DFT results

According to GGA-PBEsol, the band of the Hf-Cl stretch of Cl bonded to Hf (the lower in wavenumber of 2 such; one mode per cell) at the reacting site after the step N-H* + HfCl4 → N-HfCl3* + HCl on Si(100)-(2×1) surface made up of H–Si–Si–NH2 dimers with all NH2 groups on one side of the row (1.2 nm² supercell) (remark: the product may have lower forms) has a mean bond length ⟨r⟩ of the stretching bonds of 2.403 angstrom.
According to optB88-vdW//rev-vdW-DF2, the reaction Si3H8* → SiH3SiHSiH3* + H* on Si-terminated IrSi(011) (axes b < a < c) precovered with 5.1 F per nm² (1.57 nm² cell) (remark: the same calculation in rev-vdW-DF2 missed its lab check on clean surfaces' barriers; any barrier to entering the layer is left out; the saddle is mainly another motion than the bond's breaking) has a transition-state energy referenced to the vapour-phase reactant of -0.95 eV.
According to PBEsol on HSE06 geometries, the N-N pair (NO–NO) in ordered Hf0.5Zr0.5O2 in Pc (polar orthorhombic phase, Hf and Zr in alternate (001) planes, charge -1, spin 1/2, on the O site with 2 Hf and 1 Zr at a mean 2.11 Å and the O site with 2 Hf and 2 Zr at a mean 2.19 Å, about C1 symmetry, nucleus: Hf with 6 O at 2.04 to 2.25 Å and 1 N at 2.17 Å, 2.17 Å from the atom with the most spin) (remark: this charge is never the stable one) has a Voronoi atomic spin population ρ of -0.003 electrons.
At the LAK on r²SCAN geometries level, an O atom (bonded to 1 In and 2 Ga; to 3 Ga without the defect; 2.63 Å from the defect) at an O vacancy holding one H (charge -1; as H on metal; the missing O was bonded to 1 In, 1 Ga and 1 Zn; nearest metals Zn at 1.7 Å, In at 1.9 Å, Ga at 2.3 Å, Ga at 2.6 Å and Ga at 3.1 Å) in amorphous-phase InGaZnO4 (remark: such values missed their lab check; a learned potential made the glass; it may ionize in a larger cell; metals trap two of the electrons, and in HSE06 such forms are almost never as stable as charge +1) shows a ¹⁷O quadrupole coupling constant (C_Q) of 5.17 MHz.